Computed values

Formula  Space group  Method  Bulk modulus [GPa]
SrPtSb2  Cmmm  PET-OMAD-S (machine-learned potential)  58
sodium indium chloride (Na2In3Cl5)  #12  DFT-PBEsol  18